Computed values

HfF4(100), reaction Hf* + 4 F* + Ga(NMe2)3(g) → Hf vacancy + HfF3(NMe2)(g) + GaF(NMe2)2(g) at a top Hf atom (originally bonded to 6 F), 1.52 nm² cell by ωB97M-V//r2SCAN+rVV10 (remark: r2SCAN+rVV10 missed its lab check on which materials etch) → overall reaction energy, normalised to the number of atoms removed 4.08 eV
α-quartz silica (space group P3_221), O self-interstitial adjacent to an O self-interstitial, charge -2, C1 symmetry, atom: one of the defect's two O, with 1 O and 1 Si as neighbours by DFT-r2SCAN (remark: further local modes may be missing) → bond angle θ(O-O-Si) 106 deg
wurtzite GaN doped with 20.8% B on the cation sites, zero external stress, random alloy modelled by one Ga38B10N48 SQS by r2SCAN+rVV10 (remark: not checked against measurements) → unit-cell edge length a 3.041 angstrom, lattice constant c 5.027 angstrom
rutile TiO2 with 2 Ta for Ti and 2 N for O in 8 formula units, lowest arrangement found, stress-free, space group P1 by DFT-PBEsol (remark: not checked against measurements) → lowest Γ-point optical phonon frequency (24-atom cell, no LO-TO splitting) 42 cm^-1, Gamma-point frequency of the top optical branch (24-atom cell, nonanalytic term omitted) 915 cm^-1